First-principles data

| Compound | Symmetry | Theory | Remark | Ba2CaSnTe4–Ba2CaGeTe4 mixing energy (P2/m endmembers as reference) [meV/atom] |
|---|---|---|---|---|
| ordered Ba2CaSn0.5Ge0.5Te4 | C2/m, monoclinic | mBEEF | doubtful: it includes the strain energy of another functional's geometry | 2.188 |